Zn2CdGe3As6 (C2)
functional: SevenNet-0 (machine-learned potential)
formation enthalpy: -0.14 eV/atom

ordered InTe0.5Se0.5 (Ima2)
functional: PBEsol
cell volume per atom: 28.6 Å3/atom